First-principles data

When a neutral vacancy on the W sublattice in rhombohedral WNbS4 in R3m (24-site supercell, all Δμ = 0 relative to the elemental phases) is calculated with vdW-DF (remark: doubtful: it includes the strain energy of another functional's geometry), the formation energy is 5.3 eV.
We ran GGA-PBEsol on a neutral vacancy on the Bi sublattice in a sheet of BiSbTe3 (20-site supercell, all Δμ = 0 relative to the elemental phases) (remark: doubtful: it includes the strain energy of another functional's geometry) and found that its formation energy is 2.2 eV.
We ran optB88-vdW on a neutral In-on-Mn antisite defect in tetragonal InMn2LiTe4 in I-42m (32-site supercell, all Δμ = 0 relative to the elemental phases) (remark: doubtful: it includes the strain energy of another functional's geometry) and found that its formation energy is 0.0 eV.
When a neutral vacancy on the Al sublattice (site 2 of 2) in defect chalcopyrite Al2CdS4 in I-4 (35-site supercell, all Δμ = 0 relative to the elemental phases) is calculated with GGA-PBE (remark: doubtful: it includes the strain energy of another functional's geometry), the formation energy is 6.3 eV.
We ran GGA-PBE on a neutral Y-on-Nb antisite (site 1 of 2) in LaYNb2O8 in C2 (24-atom cell, from the pure elements) (remark: doubtful: it includes the strain energy of another functional's geometry) and found that its formation energy is 3.8 eV.
We ran GGA-PBEsol on a neutral vacancy on the N sublattice (site 1 of 8) in monoclinic Al6GaInN8 in Pm (32-site supercell, all Δμ = 0 relative to the elemental phases) and found that its formation energy is 4.5 eV.
We ran PET-OMat-S (machine-learned potential) on a neutral vacancy on the Mo sublattice (6-fold site) in rhombohedral Mo2Hf2C3 in R3m (28-site supercell, all Δμ = 0 relative to the elemental phases) and found that its formation energy is 4.8 eV.
When a neutral Si vacancy in V6PtSi in Pm-3 (32-atom cell, from the pure elements) is calculated with GGA-PBE, the formation energy is 4.2 eV.
When a neutral Al-on-Zr antisite defect (site 1 of 3) in rhombohedral Al2Zr5C3 in R-3m (30-site supercell, all Δμ = 0 relative to the elemental phases) is calculated with GGA-PBEsol, the formation energy is 3.7 eV.
When a neutral Ga-on-As antisite (next to 1 Ga and 3 In) in In4Ga3As7 in P1 (28-atom cell, from the pure elements) is calculated with AM05 (remark: doubtful: it includes the strain energy of another functional's geometry), the formation energy is 1.9 eV.
When a neutral C interstitial in ZrTiH2 in Pmmm (32-atom cell, from the pure elements) is calculated with r²SCAN, the formation energy is -0.6 eV.
When a neutral vacancy on the Ge sublattice in orthorhombic NiTiGe in Pnma (24-site supercell, all Δμ = 0 relative to the elemental phases) is calculated with PET-OMat-S (machine-learned potential), the formation energy is 3.0 eV.